Computed values

MnP (Pnma, #62), (100) slab, 5.1 Å thick film
functional: GGA-PBEsol
density of states within about 0.2 eV of the Fermi level: 0.717 states/eV per atom
spin polarisation near the Fermi level: -15.29 %
largest spin moment on one atom: 2.211 μB

CN2Nb2Ta (P3m1, #156), Ta_{Nb}^{0} (next to 6 N), 24-atom supercell, elemental reference states
functional: PET-OMAD-S (machine-learned potential)
defect formation energy: -0.1 eV